Calculated properties

rutile germania, complex formed by a substitutional N impurity at the O site and a substitutional N impurity at the O site, charge +1, spin 1/2, about C1 symmetry, nucleus: O with 3 Ge at 1.87 to 1.92 Å, 2.46 Å from the atom with the most spin
functional: DD-PBE0 on HSE06 geometries
remark: this charge is never the stable one
¹⁷O hyperfine coupling (Axx + Ayy + Azz)/3: 1.30 MHz
anisotropic ¹⁷O hyperfine coupling constant b (A∥ = a + 2b): -11.0 MHz
CQ(¹⁷O): 7.18 MHz
net unpaired spin inside the atomic Voronoi polyhedron: 0.058 electrons

ordered Hf0.5Zr0.5O2 (Pc), substitutional Mn impurity at the Hf site, polar orthorhombic phase, Hf and Zr in alternate (001) planes, charge +1, spin 2, about C1 symmetry, nucleus: O with 1 Mn at 1.97 Å, 1 Zr at 2.41 Å and 1 Hf at 2.51 Å, 1.97 Å from the atom with the most spin
functional: HSE06
remark: a state with opposed spins is lower; the ground state is unsure
¹⁷O hyperfine coupling (Axx + Ayy + Azz)/3: -12.4 MHz
anisotropic ¹⁷O hyperfine coupling constant b (A∥ = a + 2b): -30.3 MHz
CQ(¹⁷O): -12.2 MHz
EFG asymmetry parameter η: 0.54
net unpaired spin inside the atomic Voronoi polyhedron: 0.808 electrons
site-projected net spin of s character (PAW sphere): 0.012 electrons

polar orthorhombic hafnia (Pca2_1), complex formed by a substitutional Ti impurity at the Hf site and a substitutional Sc impurity at the Hf site, charge 0, spin 1/2, about C1 symmetry, nucleus: O with 3 Hf at 2.13 to 2.21 Å and 1 Ti at 2.28 Å, 2.61 Å from the atom with the most spin
functional: DD-PBE0 on HSE06 geometries
remark: a lower, rearranged state exists; the electron may be partly the host's own
¹⁷O hyperfine coupling (Axx + Ayy + Azz)/3: -8.84 MHz
anisotropic ¹⁷O hyperfine coupling constant b (A∥ = a + 2b): -6.90 MHz
CQ(¹⁷O): -2.44 MHz
net unpaired spin inside the atomic Voronoi polyhedron: 0.038 electrons

antiferrodistortive STO, substitutional Hg impurity at the Ti site, charge -1, spin 1/2, about C1 symmetry, nucleus: O with 1 Ti at 1.91 Å, 1 Hg at 2.09 Å and 4 Sr at 2.56 to 3.04 Å, 2.09 Å from the atom with the most spin, mean of 2 alike
functional: HSE06
remark: this charge is never the stable one; some of the distortion may be the host's own
¹⁷O hyperfine coupling (Axx + Ayy + Azz)/3: -54.4 MHz
anisotropic ¹⁷O hyperfine coupling constant b (A∥ = a + 2b): -28.7 MHz
CQ(¹⁷O): -6.40 MHz
EFG asymmetry parameter η: 0.03
net unpaired spin inside the atomic Voronoi polyhedron: 0.170 electrons
site-projected net spin of s character (PAW sphere): 0.008 electrons

monoclinic gallium(III) oxide, substitutional Ca impurity at the Ga site, charge +1, spin 1, on the Ga site with 6 O at a mean 2.00 Å, about C1 symmetry, nucleus: O with 2 Ga at 1.91 to 2.06 Å and 1 Ca at 2.31 Å, with the most spin
functional: r²SCAN on HSE06 geometries
remark: in a test radical the isotropic part was over 25% off the all-electron value
¹⁷O hyperfine coupling (Axx + Ayy + Azz)/3: -46.1 MHz
anisotropic ¹⁷O hyperfine coupling constant b (A∥ = a + 2b): -52.5 MHz

alpha-Al2O3 (R-3c), Na on Al's site, charge 0, spin 1, about C1 symmetry, nucleus: O with 4 Al at 1.84 to 2.05 Å, 2.77 Å from the atom with the most spin
functional: DD-PBE0 on HSE06 geometries
¹⁷O hyperfine coupling (Axx + Ayy + Azz)/3: -1.76 MHz
anisotropic ¹⁷O hyperfine coupling constant b (A∥ = a + 2b): -1.58 MHz
CQ(¹⁷O): 1.67 MHz
net unpaired spin inside the atomic Voronoi polyhedron: 0.018 electrons

monoclinic zirconium dioxide (P2_1/c), substitutional Os impurity at the Zr site, charge -3, spin 1/2, about C1 symmetry, nucleus: O with 2 Zr at 2.03 to 2.18 Å and 1 Os at 2.09 Å, 2.09 Å from the atom with the most spin
functional: DD-PBE0 on HSE06 geometries
remark: this charge is never the stable one
¹⁷O hyperfine coupling (Axx + Ayy + Azz)/3: 1.90 MHz
anisotropic ¹⁷O hyperfine coupling constant b (A∥ = a + 2b): -1.22 MHz
CQ(¹⁷O): -2.56 MHz
net unpaired spin inside the atomic Voronoi polyhedron: 0.012 electrons

zircon-type hafnium silicate, substitutional Cu impurity at the Hf site, charge +1, spin 2, about C1 symmetry, nucleus: O with 1 Si at 1.62 Å, 1 Cu at 2.06 Å and 1 Hf at 2.17 Å, 2.06 Å from the atom with the most spin
functional: r²SCAN on HSE06 geometries
remark: a lower, rearranged state exists; in a test radical the isotropic part was over 25% off the all-electron value
¹⁷O hyperfine coupling (Axx + Ayy + Azz)/3: -14.0 MHz
anisotropic ¹⁷O hyperfine coupling constant b (A∥ = a + 2b): -7.60 MHz

tetragonal zirconium silicate (I4_1/amd), complex formed by a substitutional Y impurity at the Zr site and a substitutional F impurity at the O site, charge +1, spin 1/2, about C1 symmetry, nucleus: O with 1 Si at 1.66 Å and 2 Zr at 2.23 to 2.28 Å, 2.44 Å from the atom with the most spin
functional: PBEsol on HSE06 geometries
¹⁷O hyperfine coupling (Axx + Ayy + Azz)/3: -20.0 MHz
anisotropic ¹⁷O hyperfine coupling constant b (A∥ = a + 2b): -35.2 MHz
net unpaired spin inside the atomic Voronoi polyhedron: 0.226 electrons

rutile TiO2 (P42/mnm), Tc on Ti's site, charge 0, spin 3/2, about D2h symmetry, nucleus: O with 2 Ti at 1.94 to 1.96 Å and 1 Tc at 1.99 Å, 1.99 Å from the atom with the most spin, mean of 4 alike
functional: r²SCAN on HSE06 geometries
remark: in a test radical the isotropic part was over 25% off the all-electron value
¹⁷O hyperfine coupling (Axx + Ayy + Azz)/3: -2.86 MHz
anisotropic ¹⁷O hyperfine coupling constant b (A∥ = a + 2b): 2.28 MHz

magnesium oxide, complex formed by a Mg vacancy and a substitutional N impurity at the O site, charge 0, spin 1/2, about Cs symmetry, nucleus: O with 1 N at 1.42 Å and 3 Mg at 1.99 to 2.29 Å, 1.42 Å from the atom with the most spin
functional: PBEsol on HSE06 geometries
remark: this charge is never the stable one
¹⁷O hyperfine coupling (Axx + Ayy + Azz)/3: -12.5 MHz
anisotropic ¹⁷O hyperfine coupling constant b (A∥ = a + 2b): -37.0 MHz
CQ(¹⁷O): -11.9 MHz
net unpaired spin inside the atomic Voronoi polyhedron: 0.218 electrons

cubic Y2O3 (Ia-3), N on O's site next to Si on Y's site, charge -1, spin 1/2, on the Y site with 6 O at a mean 2.28 Å, about C1 symmetry, nucleus: O with 4 Y at 2.22 to 2.38 Å, 2.38 Å from the atom with the most spin
functional: DD-PBE0 on HSE06 geometries
remark: this charge is never the stable one
¹⁷O hyperfine coupling (Axx + Ayy + Azz)/3: -17.9 MHz
anisotropic ¹⁷O hyperfine coupling constant b (A∥ = a + 2b): -3.20 MHz
CQ(¹⁷O): -0.97 MHz
net unpaired spin inside the atomic Voronoi polyhedron: 0.062 electrons

hexagonal lanthana, complex formed by an O vacancy and a substitutional Hf impurity at the La site, charge 0, spin 1/2, on the O site with 4 La at a mean 2.39 Å, about Cs symmetry, nucleus: O with 1 Hf at 2.04 Å and 3 La at 2.38 to 2.47 Å, 2.45 Å from the atom with the most spin, mean of 2 alike
functional: DD-PBE0 on HSE06 geometries
remark: this charge is never the stable one
¹⁷O hyperfine coupling (Axx + Ayy + Azz)/3: -1.35 MHz
anisotropic ¹⁷O hyperfine coupling constant b (A∥ = a + 2b): -3.75 MHz
net unpaired spin inside the atomic Voronoi polyhedron: 0.049 electrons

alpha-quartz silica (P3_221), interstitial K, charge 0, spin 1/2, about C1 symmetry, nucleus: O with 2 Si at 1.60 to 1.62 Å, 3.32 Å from the atom with the most spin
functional: DD-PBE0 on HSE06 geometries
remark: this charge is never the stable one
¹⁷O hyperfine coupling (Axx + Ayy + Azz)/3: -6.40 MHz
anisotropic ¹⁷O hyperfine coupling constant b (A∥ = a + 2b): -0.79 MHz
CQ(¹⁷O): -5.52 MHz
net unpaired spin inside the atomic Voronoi polyhedron: 0.013 electrons

rutile tin dioxide, substitutional Os impurity at the Sn site, charge +3, spin 1/2, about D2h symmetry, nucleus: O with 1 Os at 1.89 Å and 2 Sn at 2.18 to 2.23 Å, 1.89 Å from the atom with the most spin, mean of 4 alike
functional: DD-PBE0 on HSE06 geometries
¹⁷O hyperfine coupling (Axx + Ayy + Azz)/3: -4.03 MHz
anisotropic ¹⁷O hyperfine coupling constant b (A∥ = a + 2b): -9.70 MHz
CQ(¹⁷O): -2.95 MHz
net unpaired spin inside the atomic Voronoi polyhedron: 0.055 electrons

wurtzite ZnO (P63mc), Ag on Zn's site next to Sn on Zn's site, charge +2, spin 1/2, about C1 symmetry, nucleus: O with 2 Zn at 1.95 to 1.99 Å, 1 Ag at 2.08 Å and 1 Sn at 2.15 Å, 2.08 Å from the atom with the most spin
functional: PBEsol on HSE06 geometries
¹⁷O hyperfine coupling (Axx + Ayy + Azz)/3: -6.83 MHz
anisotropic ¹⁷O hyperfine coupling constant b (A∥ = a + 2b): -13.1 MHz
CQ(¹⁷O): -0.67 MHz
net unpaired spin inside the atomic Voronoi polyhedron: 0.081 electrons